Ru5Sb2Ti4 [P3m1, No. 156] by r²SCAN => ρ 8.89 g/cm³, energy above the convex hull of competing phases 0 meV atom⁻¹, E_coh 5.74 eV atom⁻¹
AlRe [P4/nmm, No. 129] by r²SCAN => ρ 12.58 g/cm³, energy above the convex hull of competing phases -27 meV atom⁻¹, E_coh 5.86 eV atom⁻¹, DOS at E_F 0.15 per eV per atom
Bi2Br2Ca [R-3m, No. 166] by rev-vdW-DF2 => ρ 5.69 g/cm³, energy above the convex hull of competing phases 62 meV atom⁻¹
InOI [Pca21] by vdW-DF3-opt2 => ρ 5.14 g/cm³, energy above the convex hull of competing phases 123 meV atom⁻¹
alpha-NaFeO2-type HfN2Sr by r2SCAN+rVV10 => ρ 8.63 g/cm³, energy above the convex hull of competing phases -90 meV atom⁻¹, E_coh 6.23 eV atom⁻¹
KIO3 [Pna21] by r²SCAN => ρ 3.97 g/cm³, energy above the convex hull of competing phases -95 meV atom⁻¹, E_coh 3.12 eV atom⁻¹ [experiment: KIO3 (monoclinic): density 3.93 g/cm³ (305 K)]
B2CoLuRh2 [Cmmm, No. 65] by r2SCAN+rVV10 => ρ 10.72 g/cm³, energy above the convex hull of competing phases 32 meV atom⁻¹, E_coh 6.30 eV atom⁻¹, DOS at E_F 0.38 per eV per atom
AgTaSiO5 [Cc] by r²SCAN => ρ 6.53 g/cm³, energy above the convex hull of competing phases 9 meV atom⁻¹, E_coh 6.23 eV atom⁻¹
KNaO3Ti [C2/c, No. 15] by r2SCAN+rVV10 => ρ 3.12 g/cm³, energy above the convex hull of competing phases -14 meV atom⁻¹, E_coh 5.30 eV atom⁻¹
Ba3Bi2IPt2 [R-3m, No. 166] by r2SCAN+rVV10 => ρ 8.16 g/cm³, energy above the convex hull of competing phases -18 meV atom⁻¹, E_coh 4.37 eV atom⁻¹, DOS at E_F 0.19 per eV per atom
CsCu2O2Rb [Amm2, No. 38] by r2SCAN+rVV10 => ρ 4.33 g/cm³, E_coh 3.66 eV atom⁻¹
CsAgO [Cmcm] by r2SCAN+rVV10 => ρ 4.92 g/cm³, energy above the convex hull of competing phases 49 meV atom⁻¹, E_coh 3.10 eV atom⁻¹ [experiment: CsAgO (KAgO type, I-4): density 5.1 g/cm³ (directly measured density)]